Computed values

According to rev-vdW-DF2, the reaction CH2C(CH2)OH* → CH2C(CH)OH* + H* on Ir(111) has a length of the breaking C-H bond in the transition state of 1.44 Å, a rigid-slab imaginary frequency at the first-order saddle point, given as a positive number of 715 cm⁻¹, a net QTAIM charge on the adsorbate in the transition state of -0.12 e and a zero-point energy contribution to the forward activation barrier of -0.16 eV.
At the rev-vdW-DF2 level, the breakup of surface-bound N(CH3)2 into surface-bound CH3NCH2 and H fragments on (021)-oriented, Si-terminated C49 TiSi2 (crystal axes chosen so that a < c < b) shows a length of the breaking C-H bond in the transition state of 1.55 Å, a rigid-slab imaginary frequency at the first-order saddle point, given as a positive number of 769 cm⁻¹, a net QTAIM charge on the adsorbate in the transition state of -1.34 e and a zero-point energy contribution to the forward activation barrier of -0.18 eV.
At the rev-vdW-DF2 level, the reaction Rh(Cp)* → Rh(cyclo[CCHCHCHCH])* + H* on Al/Rh-terminated RhAl(110) shows a length of the breaking C-H bond in the transition state of 1.64 Å, a rigid-slab imaginary frequency at the first-order saddle point, given as a positive number of 792 cm⁻¹, a net QTAIM charge on the adsorbate in the transition state of -0.93 e and a zero-point energy contribution to the forward activation barrier of -0.18 eV.
At the rev-vdW-DF2 level, the reaction Cu(acac)2* → Cu(CH3C(O)CHC(CH2)O)(acac)* + H* on Al-terminated θ-CuAl2(001) precovered with 3.8 CH3 per nm² (1.83 nm² cell, acac: acetylacetonate) (remark: the surface itself rearranges; the search may have missed a lower arrangement of the layer) shows a length of the breaking C-H bond in the transition state of 1.69 Å, a rigid-slab imaginary frequency at the first-order saddle point, given as a positive number of 925 cm⁻¹, a net QTAIM charge on the adsorbate in the transition state of -4.29 e and a zero-point energy contribution to the forward activation barrier of -0.17 eV.
According to rev-vdW-DF2, the reaction MoH2(EtCp)2* + O* → MoH2(cyclo[C(CH2CH2)CHCHCHCH])(EtCp)* + OH* on Mo(110) has a length of the breaking C-H bond in the transition state of 1.51 Å, a H···O distance in the TS geometry (bond making) of 1.22 Å, a rigid-slab imaginary frequency at the first-order saddle point, given as a positive number of 1343 cm⁻¹, a net QTAIM charge on the adsorbate in the transition state of -2.39 e and a zero-point energy contribution to the forward activation barrier of -0.17 eV.
According to rev-vdW-DF2, the reaction Ru(C2H5)Cp(CO)2* → Ru(cyclo[CCHCHCHCH])(C2H5)(CO)2* + H* on Ru(0001) precovered with 5.0 C2H5 per nm² (A = 1.59 nm²) (remark: the layer rearranges into a higher form than its reference, and a lower one may exist; the search may have missed a lower arrangement of the layer) has a length of the breaking C-H bond in the transition state of 1.45 Å, a rigid-slab imaginary frequency at the first-order saddle point, given as a positive number of 780 cm⁻¹, a net QTAIM charge on the adsorbate in the transition state of -1.31 e and a zero-point energy contribution to the forward activation barrier of -0.18 eV.
According to rev-vdW-DF2, CH2CH(ads) → C2H2(ads) + H(ads) on HfN(100) with mixed Hf/N termination has a length of the breaking C-H bond in the transition state of 1.79 Å, a rigid-slab imaginary frequency at the first-order saddle point, given as a positive number of 660 cm⁻¹, a net QTAIM charge on the adsorbate in the transition state of -1.45 e and a zero-point energy contribution to the forward activation barrier of -0.18 eV.
According to rev-vdW-DF2, the reaction CHOH* → COH* + H* on Si-terminated MnP-type RhSi(011) (axes b < a < c) has a length of the breaking C-H bond in the transition state of 1.59 Å, a rigid-slab imaginary frequency at the first-order saddle point, given as a positive number of 754 cm⁻¹, a net QTAIM charge on the adsorbate in the transition state of -0.77 e and a zero-point energy contribution to the forward activation barrier of -0.16 eV.
At the rev-vdW-DF2 level, the reaction CH3C(CH)CH3* → CH3C(C)CH3* + H* on Si-terminated TaSi2(10-12) shows a length of the breaking C-H bond in the transition state of 1.62 Å, a rigid-slab imaginary frequency at the first-order saddle point, given as a positive number of 1062 cm⁻¹, a net QTAIM charge on the adsorbate in the transition state of -1.33 e and a zero-point energy contribution to the forward activation barrier of -0.17 eV.
At the rev-vdW-DF2 level, the reaction CHCHCHCHC* → CHCCHCHC* + H* on W(110) shows a length of the breaking C-H bond in the transition state of 1.42 Å, a rigid-slab imaginary frequency at the first-order saddle point, given as a positive number of 578 cm⁻¹, a net QTAIM charge on the adsorbate in the transition state of -2.13 e and a zero-point energy contribution to the forward activation barrier of -0.12 eV.
According to rev-vdW-DF2, CH3C(CH2)NC* + O* -> CH3C(CH)NC* + OH* on Ni (111) has a length of the breaking C-H bond in the transition state of 1.42 Å, a H···O distance in the TS geometry (bond making) of 1.29 Å, a rigid-slab imaginary frequency at the first-order saddle point, given as a positive number of 1452 cm⁻¹, a net QTAIM charge on the adsorbate in the transition state of -1.27 e and a zero-point energy contribution to the forward activation barrier of -0.15 eV.
At the rev-vdW-DF2 level, conversion of surface-bound cyclo[C(CH2)CHCHCHCH] to cyclo[C(CH)CHCHCHCH] by O adatoms, with OH* as co-product, on Rh(211) shows a length of the breaking C-H bond in the transition state of 1.62 Å, a H···O distance in the TS geometry (bond making) of 1.10 Å, a rigid-slab imaginary frequency at the first-order saddle point, given as a positive number of 643 cm⁻¹, a net QTAIM charge on the adsorbate in the transition state of -0.84 e and a zero-point energy contribution to the forward activation barrier of -0.17 eV.
According to rev-vdW-DF2, Ti(CH3)(ads) → Ti(CH2)(ads) + H(ads) on Al-terminated Al3Ti(110) (remark: the barrier may be too low, as DFT didn't follow the whole path) has a length of the breaking C-H bond in the transition state of 1.67 Å, a rigid-slab imaginary frequency at the first-order saddle point, given as a positive number of 967 cm⁻¹, a net QTAIM charge on the adsorbate in the transition state of -0.38 e and a zero-point energy contribution to the forward activation barrier of -0.14 eV.
According to rev-vdW-DF2, the reaction cyclo[CH2CH2CH2CHCHCH]* → chd* + H* on N/Ti-terminated TiN(100) (chd: 1,3-cyclohexadiene) has a length of the breaking C-H bond in the transition state of 1.93 Å, a rigid-slab imaginary frequency at the first-order saddle point, given as a positive number of 428 cm⁻¹, a net QTAIM charge on the adsorbate in the transition state of -0.56 e and a zero-point energy contribution to the forward activation barrier of -0.15 eV.
At the rev-vdW-DF2 level, OCHCHCO(ads) → OCCHCO(ads) + H(ads) on the Co(0001) surface shows a length of the breaking C-H bond in the transition state of 1.54 Å, a rigid-slab imaginary frequency at the first-order saddle point, given as a positive number of 733 cm⁻¹, a net QTAIM charge on the adsorbate in the transition state of -1.22 e and a zero-point energy contribution to the forward activation barrier of -0.16 eV.
At the rev-vdW-DF2 level, the reaction Cu(hfac)2* + O* → Cu(CF3C(O)CC(CF3)O)(hfac)* + OH* on Cu(111) (hfac: hexafluoroacetylacetonate) shows a length of the breaking C-H bond in the transition state of 1.42 Å, a H···O distance in the TS geometry (bond making) of 1.24 Å, a rigid-slab imaginary frequency at the first-order saddle point, given as a positive number of 1331 cm⁻¹, a net QTAIM charge on the adsorbate in the transition state of -1.83 e and a zero-point energy contribution to the forward activation barrier of -0.18 eV.
At the rev-vdW-DF2 level, the reaction CHNH* → CNH* + H* on Si-terminated HfSi(210) (axes b < c < a) shows a length of the breaking C-H bond in the transition state of 1.50 Å, a rigid-slab imaginary frequency at the first-order saddle point, given as a positive number of 905 cm⁻¹, a net QTAIM charge on the adsorbate in the transition state of -1.11 e and a zero-point energy contribution to the forward activation barrier of -0.19 eV.
According to rev-vdW-DF2, CHOH(ads) → COH(ads) + H(ads) on NiSi(111) with mixed Ni/Si termination has a length of the breaking C-H bond in the transition state of 1.71 Å, a rigid-slab imaginary frequency at the first-order saddle point, given as a positive number of 976 cm⁻¹, a net QTAIM charge on the adsorbate in the transition state of -1.53 e and a zero-point energy contribution to the forward activation barrier of -0.16 eV.
At the rev-vdW-DF2 level, CH2CH(ads) → C2H2(ads) + H(ads) on Si-terminated NiSi2(111) shows a length of the breaking C-H bond in the transition state of 1.81 Å, a rigid-slab imaginary frequency at the first-order saddle point, given as a positive number of 916 cm⁻¹, a net QTAIM charge on the adsorbate in the transition state of -1.69 e and a zero-point energy contribution to the forward activation barrier of -0.18 eV.
At the rev-vdW-DF2 level, CH3CCH(ads) → CH3CC(ads) + H(ads) on Al-terminated RuAl(100) shows a length of the breaking C-H bond in the transition state of 1.78 Å, a rigid-slab imaginary frequency at the first-order saddle point, given as a positive number of 656 cm⁻¹, a net QTAIM charge on the adsorbate in the transition state of -1.86 e and a zero-point energy contribution to the forward activation barrier of -0.15 eV.
According to rev-vdW-DF2, H loss from cyclo[CCCH2CHCHCCHCH]* to the surface, giving cyclo[CCCH2CHCCCHCH]* + H*, on Al/Ir-terminated IrAl(110) has a length of the breaking C-H bond in the transition state of 1.59 Å, a rigid-slab imaginary frequency at the first-order saddle point, given as a positive number of 908 cm⁻¹, a net QTAIM charge on the adsorbate in the transition state of -1.11 e and a zero-point energy contribution to the forward activation barrier of -0.14 eV.
According to rev-vdW-DF2, the reaction CH* → C* + H* on Al-terminated Al3Ta(110) has a length of the breaking C-H bond in the transition state of 1.86 Å, a rigid-slab imaginary frequency at the first-order saddle point, given as a positive number of 842 cm⁻¹, a net QTAIM charge on the adsorbate in the transition state of -2.44 e and a zero-point energy contribution to the forward activation barrier of -0.16 eV.
According to rev-vdW-DF2, the elementary step CH3CH2CH2* → CH3CHCH2* + H* on Si-terminated MoSi2(10-11) (hexagonal phase) (remark: the surface itself rearranges; the barrier may be too low, as DFT didn't follow the whole path) has a length of the breaking C-H bond in the transition state of 1.77 Å, a rigid-slab imaginary frequency at the first-order saddle point, given as a positive number of 688 cm⁻¹, a net QTAIM charge on the adsorbate in the transition state of -1.05 e and a zero-point energy contribution to the forward activation barrier of -0.18 eV.
At the rev-vdW-DF2 level, the surface reaction CH3CH2CH* → CH3CH2C* + H* on the Si-terminated PtSi(011) surface (axes b < a < c) shows a length of the breaking C-H bond in the transition state of 1.85 Å, a rigid-slab imaginary frequency at the first-order saddle point, given as a positive number of 960 cm⁻¹, a net QTAIM charge on the adsorbate in the transition state of -1.22 e and a zero-point energy contribution to the forward activation barrier of -0.16 eV.